Calculated properties

r2SCAN ΔSCF on r2SCAN+rVV10 geometries predicts that a C atom (in a molecule with no bond to the surface; bonded to H, O and C) of intact adsorbed benzaldehyde on amorphous SiO2 with 4.1 OH per nm² (coverage 0.69 per nm²) (remark: its lab check passed, but had no case like this; one small patch, and a learned potential made the glass; the surface is metastable, as it has a lower form; at best metastable, as a reacted form is lower) has a BE(C 1s) relative to E_vac of the surface prior to adsorption (single-line experimental calibration) of 293.22 eV.